one O atom filling a monovacancy 2.2 Å beneath the Ta(110) surface, O moves off-site on relaxation | rev-vdW-DF2 | height h of O above the top atoms of the bare surface -3.35 Å | O off-centering distance 1.50 Å | nearest-neighbor O–Ta distance 2.11 Å | Bader net atomic charge Q(O) -1.30 e | largest atomic displacement in the host lattice 0.31 Å
elementary step cyclo[CCCCHCHCH]* ⟶ CCHCHCHCC* on the Al-terminated (110) facet of Al3Ti | r2SCAN+rVV10//rev-vdW-DF2 (remark: the same calculation in rev-vdW-DF2 missed its lab check; the saddle has no imaginary mode on a rigid slab) | energy barrier for the surface reaction from the adsorbed initial state 1.25 eV
Nb_5 cluster on monolayer MoS2, unreacted on the surface | rev-vdW-DF2 (remark: the same calculation in r2SCAN+rVV10 missed its lab check; rests on an intact structure that is metastable against reacting with the surface) | energy of the heaped or upright form less the flat-lying form -1.34 eV
(21-30) 180° domain wall in wurtzite Zn0.500Mg0.500O, IDB* inversion domain boundary, kinks every 2½ unit cells, wall step by motion of these kinks, one realization of random disorder on 216 sites | r2SCAN+rVV10 | d_mean(Zn) inside a domain 1.974 Å | d_mean(Mg) inside a domain 1.962 Å | average bond length of Zn at the domain wall 1.973 Å | average bond length of Mg at the domain wall 1.960 Å